Computed values

Formula  Case  Theory  Remark  Result
(101)-oriented α-cristobalite SiO2 with a single-silanol surface concentration of 4.9 × 10¹⁴ cm⁻²  surface O atom (bonded to 2 Si, and to C of the adsorbate; 1.8 Å below the adsorbate-free surface's top heavy atom) beside intact adsorbed CH2, areal coverage of 0.61 per square nanometer  r2SCAN ΔSCF on r2SCAN+rVV10 geometries  its lab check passed, but had no case like this; at best metastable, as a reacted form is lower  oxygen 1s ionisation energy referred to the adsorbate-free surface's vacuum level after calibration against a single measured line 539.92 eV; XPS chemical shift of O 1s from the substrate component 1.95 eV; initial-state part of BE(O 1s) − BE(substrate O 1s) 2.30 eV; screening component of the substrate-referenced oxygen 1s binding-energy shift -0.35 eV
OH-terminated amorphous Al2O3 (7.2 OH nm⁻²)  surface O atom (bonded to 2 H and Al; donating an H bond to O; level with the adsorbate-free surface's top heavy atom) beside reacted CF3COOH (split into C2F3O2 (on Al) and H (on O)), areal coverage of 0.90 per square nanometer  PBEsol ΔSCF on r2SCAN+rVV10 geometries  its lab check passed, but had no case like this; one small patch, and a learned potential made the glass; the surface is metastable, as it has a lower form; other products may be lower  oxygen 1s ionisation energy referred to the adsorbate-free surface's vacuum level after calibration against a single measured line 539.89 eV; XPS chemical shift of O 1s from the substrate component 3.84 eV